bare Ir(111), Ir atom (bonded to 6 C, and to 3 Ir of the surface) of intact adsorbed (1,3-cyclohexadiene)(methylcyclopentadienyl)iridium, coverage 0.98 per nm²
functional: RPBE ΔSCF on r2SCAN+rVV10 geometries
remark: its lab check passed, but had no case like this; partly dissociated, with a bond stretched by over 18%; less sure for a transition metal in a compound
core-level Ir 4f7/2 binding energy (from the Fermi level, calibrated to one measured line): 61.20 eV
core-level Ir 4f7/2 binding-energy shift (relative to the substrate's own line): 0.39 eV